DFT results

crystal & space group & system & functional & remark & result \\
\hline
bare (111)-oriented gold surface & - & ordered monolayer of the phosphonic acid C6H6F9O3P (R-PO(OH)2 → RPO3H* + ½ H2, R = 1H,1H,2H,2H-perfluorohexyl), areal density 2.29 nm⁻², 1-molecule supercell & rev-vdW-DF2 & this kind of calculation missed its lab check; without the herringbone reconstruction & z$_{max}$(molecules) − z$_{max}$(uncoated surface), excluding H atoms 7.8 angstrom \\
CMo$_{2}$ & Pbcn, orthorhombic & Ir diffusion by exchange with a vacancy, substituting for Mo, with an Mo vacancy partner, cell setting a < c < b & PBEsol on r2SCAN geometries & the same calculation in r2SCAN missed its lab check & activation energy of diffusion at a fixed vacancy concentration 2.35 eV \\
AlN & - & nearest-neighbor Sc$_{Al}$–V$_{N}$ pair, charge-state-specific ground-state geometry & DFT-HSE06 & not checked against measurements & minimum principal component of the elastic dipole tensor for q = 0 (positive = expansive) 0.8 eV; middle principal value of the elastic dipole tensor P$_{ij}$ at q = 0 (positive = expands the crystal) 6.6 eV; largest principal value of the elastic dipole tensor in charge state 0 (positive for lattice expansion) 11.9 eV \\
amorphous In-Ga-Zn oxide (In:Ga:Zn = 1:3:2) & - & Ga atom (bonded to 4 O; 3.21 Å from the defect) at an O vacancy holding one H (charge +1; as H on metal; the missing O was bonded to 2 In and 1 Ga; nearest metals In at 1.9 Å, In at 2.1 Å, Ga at 2.8 Å, Zn at 3.3 Å and Ga at 3.4 Å) & HSE06 on r2SCAN geometries & such values missed their lab check; a learned potential made the glass & ⁷¹Ga quadrupolar coupling constant C_Q 12.6 MHz \\
polar orthorhombic (Pca21) ZrO2 with uncompensated vacancies on 3.12% of the O sites & - & clamped to the polar phase's (001) plane at -2% biaxial strain, in its own lowest orientation, Zr32O62 cell & r2SCAN+rVV10 & - & cell volume normalized per cation site 33.83 Å^3; σ$_{in}$-plane, mean (+ tensile, − compressive) 0.1 GPa \\
reaction SiHN(C(CH$_{3}$)(NCH$_{3}$))(CH$_{3}$)* ⟶ SiN(C(CH$_{3}$)(NCH$_{3}$))(CH$_{3}$)* + H* on a NiSi(010) slab terminated by Ni and Si (cell axes ordered b < a < c) & - & - & rev-vdW-DF2 & - & transition-state Si–H bond length for the bond being broken 1.72 angstrom; imaginary frequency of the transition state (magnitude, rigid slab) 753 1/cm; net QTAIM charge on the adsorbate in the transition state -1.08 e; ZPE difference between transition state and initial state -0.11 eV \\
hexagonal La$_{2}$O$_{3}$ & - & point defect Sc$_{La}$, charge -1, spin 1/2, about Cs symmetry, nucleus: La with 7 O at 2.34 to 2.84 Å, with the most spin & r2SCAN on HSE06 geometries & the cell is far too small for this state & net spin within the atom's Voronoi cell 0.090 electrons \\
CuAu-I ordered As$_{2}$GaIn & - & point defect Ta$_{Ga}$, spin-polarized, total moment 0 μB at charge state +2 and 1 μB at charge state +1 & DFT-HSE06 & - & transition level ε(+2/+1) measured from the VBM 0.13 eV; transition level ε(+2/+1) measured down from the CBM 0.50 eV \\
rhombohedral LaAlO3 & R-3c & Hf on Al's site next to a vacancy of La, charge -2, atom: O with 2 Al at 1.87 to 1.88 Å and 3 La at 2.59 to 2.66 Å, 2.7 Å from the defect & HSE06 ΔSCF on r2SCAN geometries & such values missed their lab check & change in oxygen 1s binding energy from its perfect-crystal value -0.53 eV \\
sapphire (Al$_{2}$O$_{3}$) & - & nearest-neighbor Hf$_{Al}$–Zr$_{Al}$ pair, charge -1, spin 1/2, about C1 symmetry, nucleus: Al with 6 O at 1.82 to 1.99 Å, 3.23 Å from the atom with the most spin & DFT-HSE06 & the isotropic part lacks core polarization & a$_{iso}$(²⁷Al) 18.4 MHz; ²⁷Al dipolar hyperfine coupling b (A$_{∥}$ = a$_{iso}$ + 2b) 0.43 MHz \\
a-InGaZnO (In:Ga:Zn = 2:1:3) & - & O atom (bonded to 1 Ga and 2 Zn; 3.58 Å from the defect) at interstitial H (charge -1; as H on metal; nearest metals Zn at 1.5 Å, Zn at 1.8 Å, Zn at 1.9 Å, Zn at 2.9 Å and Zn at 3.4 Å) & HSE06 on r2SCAN geometries & such values missed their lab check; a learned potential made the glass; usually not the lowest form at this charge; includes a lasting rearrangement of the glass & ¹⁷O quadrupolar coupling constant C_Q 4.34 MHz \\
otherwise H-covered Ge(001)-2×1 & - & reaction Ga(C2H5)2* → GaH(C2H5)* + C2H4(g) (β-hydride elimination; the group's β H atom goes to the Ga atom that bore the alkyl) at the two atoms of one dimer (Ge-Ga(C2H5)2 and Ge-H), 2.56 nm² cell & HSE06-D3(BJ)//r2SCAN+rVV10 & not checked against measurements & activation energy E$_{a}$ 1.50 eV; reverse activation energy from the adsorbed products 0.50 eV; overall activation energy, largest rise from any state to a later one, with desorption included 1.61 eV \\
interstitial O near the interface of orthorhombic HfO2(100) on amorphous SiO2 & - & 0.1 Å into the orthorhombic HfO2 from interface 1, bonded to 4 Hf at charge +1, bonded to 3 Hf at charge -2, Fermi level at the VBM of orthorhombic HfO2, against O2 molecules & DFT-r2SCAN & one site in one model; its depth differs with its charge; not checked against measurements & E$_{form}$(q = -1) 3.32 eV; E$_{form}$(q = -2) 4.53 eV \\
OH-terminated amorphous InGaZnO$_{4}$ (6.9 OH nm⁻²) & - & C atom (in C2H5Al; bonded to 2 H, C and Al) of the adsorbed product of the step O-H* + O-AlEt2* → (O)2AlEt* + C2H6 (earlier: AlEt3 monomer binds at O-H and loses Et as C2H6), adsorbate coverage of 0.86 per nm² & HSE06 ΔSCF on r2SCAN+rVV10 geometries & not checked against measurements; one small patch, and a learned potential made the glass; the surface is metastable, as it has a lower form; the product may have lower forms & ΔBE(C 1s) vs. C bonded to 2 H, C and Al in AlEt3(g) -1.60 eV \\
Mn_6 adsorbed on C54-phase TiSi$_{2}$(001), clean surface & - & putative global minimum, unreacted with the surface & RPBE & the same calculation in r2SCAN+rVV10 missed its lab check; rests on an intact structure that is metastable against reacting with the surface; the thin slab distorts; the surface is metastable, as it has a lower form & cluster binding energy per atom vs. separated adatoms on the surface (positive = bound) 0.56 eV; adatom detachment energy (one atom, final state an isolated adatom) 0.76 eV; cluster binding energy per atom with respect to atoms in vacuum (> 0 if bound) 2.72 eV; energy to split into supported clusters of 4 and 2 atoms 0.60 eV; energy to split into supported clusters of 3 and 3 atoms 0.09 eV \\
a-InGaZnO (In:Ga:Zn = 3:1:2) & - & O atom (bonded to 1 In, 1 Ga and 1 Zn; 3.32 Å from the defect) at interstitial H (charge -1; as a hydroxyl; nearest metals Ga at 2.3 Å, Zn at 2.5 Å, In at 2.6 Å, In at 2.8 Å and Zn at 2.8 Å) & HSE06 on r2SCAN geometries & such values missed their lab check; a learned potential made the glass; it may ionize in a larger cell; metals trap two of the electrons, and in HSE06 such forms are almost never as stable as charge +1 & ¹⁷O quadrupolar coupling constant C_Q 4.27 MHz \\
O vacancy near the interface of SiO$_{2}$ on the polar faces of GaN & - & 5.5 Å into the amorphous SiO2 from interface 2, the N face, (000-1), of GaN against SiO2, total charge 0, reaction: Si-Si + H2 → Si-H + H-Si & HSE06 + transition-state theory with a kT/h prefactor & one path at one site in one model; may include a change elsewhere in the stack; not checked against measurements & lg(k$_{f}$/s⁻¹), ZPE-corrected, at 125 °C -11.8; lg(k$_{f}$/s⁻¹), ZPE-corrected, at 400 °C -1.5; log10 of the ZPE-corrected reverse rate constant in s⁻¹ at 125 °C -27.2; log10 of the ZPE-corrected reverse rate constant in s⁻¹ at 400 °C -10.6 \\
otherwise H-covered Si(110) & - & band of the bend of SiH bonded to Ge and two Si (2 modes per cell) at the reacting site after the step Br* + H* → HBr(g) (at two bonded surface atoms (Ge-Br and Ge-H)), 1.3 nm² cell & DFT-PBEsol & the product may have lower forms & intensity-weighted harmonic frequency ΣI_iω_i/ΣI_i 578 1/cm \\
SiO$_{2}$ (amorphous, F coverage 4.1 nm⁻²) & - & etch step (*O)2SiF2 + CF2(g) → (*O)SiF2-CF2-*O (CF2 inserting into the Si-O back bond; once the site has reacted with 1 HF), site with one Si having initial d(Si–F) = 1.56, 1.57 Å and d(Si–O) = 1.60, 1.60 Å, breaking the 1.60 Å bond, cell area 1.45 nm² & rev-vdW-DF2//r2SCAN+rVV10 & not checked against measurements; one patch of a glass that a learned potential made; one site of one small amorphous model; the surface is metastable, as it has a lower form & adsorption energy E$_{ads}$ before reaction (negative = exothermic) -0.21 eV; reaction energy from separated reactants to product -0.81 eV \\
neighbouring Co_W + O_Se defect pair in a free-standing 2H-WSe$_{2}$ monolayer & - & - & r2SCAN+rVV10 & - & equilibrium charge state at midgap 0.00 e \\
zinc-blende GaP & F-43m & Si on Ga's site next to a vacancy of Ga, in its lowest form at each charge & DD-r2SCAN & the spin is unsure; not checked against measurements & minimum principal component of the elastic dipole tensor for q = 0 (positive = expansive) -9.5 eV; middle principal value of the elastic dipole tensor P$_{ij}$ at q = 0 (positive = expands the crystal) -8.9 eV; largest principal value of the elastic dipole tensor in charge state 0 (positive for lattice expansion) -2.3 eV \\
SiH$_{2}$I$_{2}$ on Si-terminated NbSi$_{2}$(10$\bar{1}$2) with a preadsorbed N(CH$_{3}$)$_{2}$ density of 3.9 × 10¹⁴ cm⁻² & - & surface cell area 1.53 nm² & rev-vdW-DF2 & an adsorbed state may be short-lived; it may split as it lands & I-Si bond length of the adsorbed species 2.46 angstrom; Si-H bond length of the adsorbed species 1.49 angstrom \\
elementary step *SiH$_{2}$Br → *SiHBr + *H over Sc/Si-terminated ScSi(010) (lattice parameters ordered c < a < b) & - & - & harmonic transition-state theory on rev-vdW-DF2 & this method missed its lab check on barriers; a bond is so stretched that an adsorbate may be little more than its pieces; the saddle has no imaginary mode on a rigid slab & 200 °C forward rate constant, log10(k/s⁻¹) 6.0; 300 °C forward rate constant, log10(k/s⁻¹) 7.3; 400 °C forward rate constant, log10(k/s⁻¹) 8.2 \\
oxygen vacancy with an added fluorine atom near the interface of amorphous Al$_{2}$O$_{3}$ deposited on β-Ga$_{2}$O$_{3}$($\bar{2}$01) & - & d$_{int}$ = 5.0 Å (in a-Al$_{2}$O$_{3}$, from interface #1) & DFT-HSE06 & one site in one model; shallow levels aren't counted & stable charge across the gap of β-Ga2O3 1 e \\
AlSb & - & point defect Ag$_{i}$ & DFT-HSE06 & a lower state may be missing; this method missed its lab check & most positive thermodynamically stable charge state 1 e \\
bare Cu$_{2}$O(111) surface & - & C atom (bonded to 3 H and Si; one of 2 alike) of intact adsorbed SiMe2(NMe2)2, adsorbate coverage of 0.81 per nm² & r2SCAN ΔSCF on r2SCAN+rVV10 geometries & not checked against measurements; another termination may be more stable; the surface is metastable, as it has a lower form & C 1s binding energy shift relative to C bonded to 3 H and one Si in gas-phase SiMe2(NMe2)2 0.13 eV; C 1s BE shift (initial-state only, vs. C bound to 3 H and Si in (Me2N)2SiMe2 gas) 1.37 eV; C 1s final-state shift referenced to C bonded to 3 H and Si in the free Me2Si(NMe2)2 molecule -1.24 eV \\
Co & P6$_{3}$/mmc, hexagonal & substitutional Ir solute on the Co site at the core of a basal-slip ⟨a⟩ edge dislocation, dislocation with 1/3⟨11-20⟩ Burgers vector on the (0001) slip plane, line parallel to ⟨1-100⟩, supercell length 8.7 Å per defect along the line & RPBE & - & nearest-neighbor distance of Ir in the bulk 2.54 angstrom; net charge on the iridium atom from Löwdin population analysis, in the bulk -0.15 e; Hirshfeld-projected atomic moment of iridium at a bulk site, away from the dislocation 0.48 Bohr magnetons \\
aqueous conversion of [Fe(C3H2O4)(OH)(H2O)2]⁻ (trigonal bipyramidal, quintet, ligand bound by 2 carboxyl O) to [Fe(C3H2O4)(OH)(H2O)]⁻ (tetrahedral, quintet, ligand bound by 2 carboxyl O) & - & balanced by liquid water; ligand, in any protonation state: malonate & r2SCAN-D4/SMD//B3LYP-D4 with no outer waters & not checked against measurements & standard Gibbs free energy change at 25 °C 8.0 kJ/mol \\
the second intermediate in the aqueous cleavage of the Si-Si bond of Si(NH2)3-SiH3 (a cluster model of silicon-rich nitride) by OH⁻ & - & 3 further explicit waters, etchant at 1 mol/L, associative path; at this point: with the bond broken and a new group on the center & ωB97M-V/SMD//B3LYP-D4 & - & net atomic charge of the silicon centre from intrinsic atomic orbitals 1.79 e; IAO atomic charge on the departing Si atom -0.28 e; Si-O Wiberg bond order (new bond) 0.74 \\
layered hexagonal (held flat) ZnO with Ga on 12.5% of the cation sites and compensating vacancies on 6.25% of the cation sites & - & stress-free, one quasi-random Zn39Ga6O48 cell & HSE06 on r2SCAN+rVV10 geometries & not checked against measurements & valence band offset relative to the wurtzite phase (anion-aligned) -0.25 eV; CBM relative to wurtzite CBM (aligned at the anions) 0.03 eV \\
the gas-phase dissociative electron attachment e⁻ + Hf(OMe)3(OSiMe3) → Hf(OMe)2(OSiMe3)⁻ + OCH3 & - & - & ωB97M-V//ωB97X-D3(BJ) & not checked against measurements & thermodynamic energy threshold E$_{thr}$ at 0 K 4.68 eV \\
reaction HiPr-amd* → iPr-amd* + H* on Al/Cu-terminated θ-CuAl2(101) & - & HiPr-amd: N,N'-diisopropylacetamidine, iPr-amd: N,N'-diisopropylacetamidinate & RPBE//rev-vdW-DF2 & - & reaction barrier measured from the adsorbed reactant 1.05 eV; apparent activation energy relative to the gas-phase reactant 0.84 eV \\